Formula, Method, Remark, Result
CHCHCCCHCHC adsorbed on Ir(211), optB88-vdW//rev-vdW-DF2, the same calculation in rev-vdW-DF2 missed its lab check, formation energy (against CH4(g) and H2(g)) 6.81 eV
the gas-phase dissociative ionization e⁻ + Zr(NH2)3 → Zr(NH2)2 + NH2⁺ + 2 e⁻, PBE0-D3(BJ)//ωB97X-D3(BJ), not checked against measurements; a ground state's spin is unsure, thermochemical threshold energy at 0 K 15.54 eV